DFT results

At the HISS level, a RaAs₂O₆(10-11) slab (space group P-31m) (slab thickness = 3.5 Å) (remark: doubtful: it includes the strain energy of another functional's geometry) shows a surface energy γ of 0.33 J m-2.
According to r²SCAN, the (10-10) surface of CaSb (space group P63/mmc) (8.2 Å film) (remark: doubtful: the cells may differ in a second way, such as a distortion that only some of them made, so their differences needn't come from the stated change) has a surface energy γ of 0.49 J m-2.
According to vdW-DF-C09, a LiC₂HO₂(010) slab (space group P-1) (slab thickness = 14.1 Å) (remark: doubtful: it includes the strain energy of another functional's geometry) has a surface energy γ of 0.48 J m-2.
At the HISS level, an Y₄Ag₃Zn(110) slab (space group P4/mmm) (slab thickness = 10.1 Å) (remark: doubtful: it includes the strain energy of another functional's geometry) shows a surface energy γ of 1.11 J m-2.
At the HSE06 level, the (110) surface of Mg2Sc2MnS6 (space group C2/m) (5.2 Å film) shows a surface energy γ of 0.82 J m-2.
According to WC, a FePdSb₄(010) slab (space group P2₁/c) (slab thickness = 12.7 Å) (remark: doubtful: it includes the strain energy of another functional's geometry) has a surface energy γ of 0.70 J m-2.
According to MACE-MPA-0 (machine-learned potential), a Cu₄Al(10-11) slab (space group P-3m1) (slab thickness = 9.0 Å) has a surface energy γ of 1.21 J m-2.
At the PBEsol level, a BaCaNi(010) slab (space group P2₁/m) (slab thickness = 6.2 Å) shows a surface energy γ of 0.59 J m-2.
According to PBEsol, the (100) surface of Cd2STe (space group Pmn21) (8.7 Å film) has a surface energy γ of 0.29 J m-2.
According to PET-OMAD-S (machine-learned potential), a Ga₃Al₂N₂As₃(11-20) slab (space group R3m) (slab thickness = 3.7 Å) has a surface energy γ of 0.20 J m-2.
At the r²SCAN+D3(BJ)-ATM+SOC level, the (110) surface of ScAuZnAl (space group F-43m) (11.4 Å film) shows a surface energy γ of 1.32 J m-2.
According to r²SCAN+D3(BJ)-ATM, an YZr₄N₄(001) slab (space group I4/m) (slab thickness = 4.5 Å) has a surface energy γ of 1.72 J m-2.
At the r²SCAN level, a Nb₃CrAl₂C₂(11-20) slab (space group P3m1) (slab thickness = 4.6 Å) shows a surface energy γ of 2.55 J m-2.
At the PBEsol level, a Hf₆Al₂N(111) slab (space group Fm-3m) (slab thickness = 5.0 Å) shows a surface energy γ of 1.96 J m-2.
According to r²SCAN+rVV10+SOC, a ZrAu₂Ga(110) slab (space group Fm-3m) (slab thickness = 7.0 Å) (remark: doubtful: it includes the strain energy of another functional's geometry) has a surface energy γ of 1.50 J m-2.
At the LDA level, a BaIrGe(100) slab (space group P4/nmm) (slab thickness = 10.5 Å) (remark: doubtful: it includes the strain energy of another functional's geometry) shows a surface energy γ of 1.00 J m-2.
According to PET-OMat-S (machine-learned potential), a TiCo₂Sn(110) slab (space group P4/mmm) (slab thickness = 4.3 Å) has a surface energy γ of 1.03 J m-2.
At the PBEsol level, an IrAsTe(100) slab (space group Pmn2₁) (slab thickness = 17.7 Å) shows a surface energy γ of 1.49 J m-2.
At the r²SCAN+SOC level, the (10-10) surface of MgPdGa (space group P-62m) (21.3 Å film) (remark: doubtful: it includes the strain energy of another functional's geometry) shows a surface energy γ of 1.12 J m-2.
According to r²SCAN, the (110) surface of Ba9Ga4 (space group I4/m) (9.4 Å film) has a surface energy γ of 0.53 J m-2.
At the SevenNet-0 (machine-learned potential) level, a Ba₅Sr₂(11-20) slab (space group R-3m) (slab thickness = 3.4 Å) shows a surface energy γ of 0.16 J m-2.
At the PET-OMat-S (machine-learned potential) level, a LaRhGe(001) slab (space group C2/m) (slab thickness = 20.7 Å) shows a surface energy γ of 0.60 J m-2.
At the r²SCAN level, an Ag₃TeSe₄(010) slab (space group Pmn2₁) (slab thickness = 14.5 Å) shows a surface energy γ of 0.10 J m-2.
According to HSE06, the (110) surface of CaNiGa2 (space group Cmcm) (3.7 Å film) (remark: doubtful: it includes the strain energy of another functional's geometry) has a surface energy γ of 1.08 J m-2.